First-principles data

bare W(110), one impact of a neutral 25 eV Kr atom, incident along the normal, aimed at a point 0.1 Å from the highest W atom, on a line that passes 0.10 Å from W at the top and 1.48 Å from W 2.1 Å below the top, slab at 0 K, depths below the host's highest atom, negative above it | r2SCAN molecular dynamics (remark: one trajectory, not a mean) | E_kin of the slab at 1.3 fs 0.00 eV | E_kin of the slab at 9.8 fs 0.00 eV | E_kin of the slab at 18.4 fs 0.00 eV | E_kin of the slab at 27 fs 0.00 eV | E_kin of the slab at 36.2 fs 0.35 eV | E_kin of the slab at 42.6 fs 5.15 eV
monoclinic HfO2(-111) after fluorination to a coverage of 18.3 F/nm², one impact of a neutral 50 eV Ne atom, incident along the normal, aimed at a point 0.1 Å from the highest Hf atom, on a line that passes 0.54 Å from F 1.8 Å above the top and 0.10 Å from Hf at the top, slab at 0 K, depths below the host's highest atom, negative above it | r2SCAN molecular dynamics (remark: one trajectory, not a mean) | E_kin of the slab at 0.6 fs 0.00 eV | E_kin of the slab at 3.6 fs 0.00 eV | E_kin of the slab at 6.6 fs 0.09 eV | E_kin of the slab at 10 fs 7.41 eV | E_kin of the slab at 15.1 fs 28.68 eV | E_kin of the slab at 20.7 fs 22.14 eV